DFT results

[PBEsol + non-self-consistent spin-orbit coupling on rescaled r2SCAN geometries] Mo (space group Im-3m), freestanding (111) thin film (t = 2.28 nm), 25-layer slab: density of states at the Fermi level = 0.687 states/(eV atom)
[LDA on PBEsol geometries] HfN (space group Fm-3m), random distribution of S on the N sublattice, concentration 6% on the nitrogen sublattice, 2.9 per 100 sites overall: density of states at the Fermi level = 0.30 states/(eV atom)
[PBEsol] amorphous solid Zr4Al3, rapidly cooled from the liquid state (remark: a learned potential made the glass): density of states at the Fermi level = 0.83 states/(eV atom), energy above the P6/mmm crystal = 0.219 eV/atom
[r2SCAN on PBEsol geometries] IrAl (space group Pm-3m), hydrogen atoms inserted at random interstitial positions, 2.8 for every 100 atomic sites of the perfect crystal: density of states at the Fermi level = 0.24 states/(eV atom)
[RPBE on rescaled r2SCAN geometries] Pd2Si (space group P-62m), freestanding (11-20) thin film (t = 0.32 nm), thickness: 5 atomic layers, non-equivalent faces, top termination: Pd, cut 0.44 Å above the next Pd layer: density of states at the Fermi level = 0.506 states/(eV atom)
[PBEsol + non-self-consistent spin-orbit coupling on rescaled r2SCAN geometries] Ta (space group Im-3m), free-standing 0.48 nm thick (111) film, 5 atomic layers (remark: functionals differ widely on its moments): density of states at the Fermi level = 1.01 states/(eV atom)
[r2SCAN] RuAl (space group Pm-3m), freestanding (110) thin film (t = 1.05 nm), slab of 5 atomic layers, ordered Cl adlayer (7.9 atoms/nm²) on the top surface (remark: magnetic here, unlike the bulk, perhaps spuriously; functionals differ widely on its moments): density of states at the Fermi level (per atom of the conductor) = 0.847 states/(eV atom)
[r2SCAN on PBEsol geometries] TiC (space group Fm-3m), random distribution of O on the C sublattice, concentration 6% on the carbon sublattice, 2.9 per 100 sites overall: density of states at the Fermi level = 0.16 states/(eV atom)
[PBEsol on rescaled r2SCAN geometries] Mo2N (space group I41/amd), freestanding NW (wire axis ∥ [001], D = 0.48 nm), wire stoichiometry Mo8N4, 12 atoms in the 1D unit cell: density of states at the Fermi level = 0.785 states/(eV atom)
[r2SCAN on PBEsol geometries] NiSi2 (space group Fm-3m), carbon atoms inserted at random interstitial positions, 2.9 for every 100 atomic sites of the perfect crystal (remark: many defects may have changed form on relaxing): density of states at the Fermi level = 0.25 states/(eV atom)
[PBEsol] amorphous Ru2Si, melt-quenched (remark: a learned potential made the glass): density of states at the Fermi level = 0.78 states/(eV atom), energy above the Pnma crystal = 0.176 eV/atom
[RPBE on rescaled r2SCAN geometries] Au (space group Fm-3m), freestanding (100) thin film (t = 0.62 nm), 3-layer slab: density of states at the Fermi level = 0.319 states/(eV atom)
[r2SCAN on PBEsol geometries] Al3Lu (space group Pm-3m), randomly placed Lu atoms on Al sites, 5.8 per 100 lattice sites, or 8% of the Al sites: density of states at the Fermi level = 0.40 states/(eV atom)
[PBEsol on rescaled r2SCAN geometries] Nb (space group Im-3m), freestanding NW (wire axis ∥ [100], D = 1.52 nm), 33 atoms/cell (remark: functionals differ widely on its moments; its moments gain little, and may vanish with more k-points): density of states at the Fermi level = 1.40 states/(eV atom)
[RPBE on rescaled r2SCAN geometries] TiN (space group Fm-3m), freestanding (100) thin film (t = 4.02 nm), 19-layer slab: density of states at the Fermi level = 0.437 states/(eV atom)
[PBEsol on rescaled r2SCAN geometries] Cu (space group Fm-3m), freestanding NW (wire axis ∥ [100], D = 0.92 nm), 21 atoms/cell: density of states at the Fermi level = 0.424 states/(eV atom)
[PBEsol] Co (space group P63/mmc), carbon atoms inserted at random interstitial positions, 6.2 per 100 host sites, ferromagnetic initial configuration: density of states at the Fermi level = 0.88 states/(eV atom)
[PBEsol on rescaled r2SCAN geometries] Ir (space group Fm-3m), free-standing 1.35 nm thick (100) film, 7 atomic layers: density of states at the Fermi level = 0.999 states/(eV atom)
[PBEsol] Cu3Al (space group Pmmn), randomly placed Cu vacancies, 6.2 per 100 lattice sites, or 8% of the Cu sites (remark: a cell changed shape, which a film might not allow): density of states at the Fermi level = 0.28 states/(eV atom)
[r2SCAN on PBEsol geometries] Pt2Si (space group I4/mmm), random distribution of Pt on the Si sublattice, concentration 18% on the silicon sublattice, 6.1 per 100 sites overall (remark: even the perfect host changes shape in PBEsol, so it may not keep this structure; a cell changed shape, which a film might not allow): density of states at the Fermi level = 0.36 states/(eV atom)
[RPBE on rescaled PBEsol geometries] Pt (space group Fm-3m), freestanding (111) thin film (t = 1.13 nm), 5-layer slab: density of states at the Fermi level = 2.87 states/(eV atom)
[RPBE on rescaled r2SCAN geometries] TaAs (space group I41md), free-standing 0.52 nm thick (100) film, 3 atomic layers: density of states at the Fermi level = 0.611 states/(eV atom)
[PBEsol] WSi2 (space group I4/mmm), randomly placed interstitial H atoms, 3.2 per 100 lattice sites: density of states at the Fermi level = 0.14 states/(eV atom)
[PBEsol + non-self-consistent spin-orbit coupling on rescaled r2SCAN geometries] PtAl (space group P213), freestanding NW (wire axis ∥ [100], D = 0.55 nm), wire stoichiometry Al4Pt4, 8 atoms in the 1D unit cell (remark: partly reconstructed from the ideal cut): density of states at the Fermi level = 0.475 states/(eV atom)